Calculated properties

Task: estimate the r2SCAN ΔSCF result for an O atom (neighbours Ga at 1.92 Å (which has 5 O), Zn at 1.97 Å (4 O), Zn at 2.06 Å (5 O), In at 2.18 Å (5 O)) in amorphous-phase InGaZnO₄ (melt-quench model no. 8, without defects) (remark: not checked against measurements; a learned potential made the glass).
Answer: core-level O 1s binding-energy shift (relative to its element's mean in the defect-free film) 0.08 eV